r2SCAN+U run on Ba4FeTaO8 in Cmmm finished: F_vib(50 K) = 49 meV per atom, F_vib(100 K) = 47 meV per atom, F_vib(200 K) = 33 meV per atom, F_vib(298 K) = 10 meV per atom, F_vib(600 K) = -99 meV per atom, F_vib(1000 K) = -301 meV per atom
r2SCAN+U run on RbK2Mn2F7 in I4/mmm finished: formation energy = -3.02 eV per atom
r2SCAN and r2SCAN+rVV10 run on orthorhombic Cd4SeTe3 in Pmm2 finished: optical dielectric constant = 7.32, ε0 − ε∞ = 3.14, optical index n = 2.71, optical anisotropy Δn = 0.006, R (below Eg) = 0.212, electronic polarizability = 42.7 Å³ per formula unit
r2SCAN run on monoclinic BaO10Si3Y2 in P2_1/m finished: rms vibrational amplitude of Si in the a direction at 298 K = 0.068 Å, b-axis RMS displacement of Si at 298 K = 0.074 Å, rms displacement of Si along c at 298 K = 0.067 Å, rms vibrational amplitude of O in the a direction at 298 K = 0.092 Å, b-axis RMS displacement of O at 298 K = 0.097 Å, rms displacement of O along c at 298 K = 0.093 Å